DFT results

Compound & Symmetry & Functional & Result \\
\hline
rhombohedral As2Te3 & - & r2SCAN+rVV10 & energy separation between the two highest valence bands 0.24 eV \\
La2PdAu3Al4 & P-4m2 & DFT (r2SCAN) & DOS at EF 0.51 per eV per atom \\
Ba2CuAu4Ga3 & P-4m2 & DFT (r2SCAN) & width of the hyperbolic region 0.00 eV; ⟨ε2^inter⟩ (800–2500 nm) 32 \\
Cd1 Fr1 Sb1 Te3 & P2_1/m & r2SCAN+rVV10 & EFG tensor eigenvalue Vzz for Fr -8.84 ×10²¹ V/m²; ηQ(Fr) 0.69; EFG tensor eigenvalue Vzz for Cd -2.51 ×10²¹ V/m²; ηQ(Cd) 0.46; EFG tensor eigenvalue Vzz for Sb -7.93 ×10²¹ V/m²; ηQ(Sb) 0.13 \\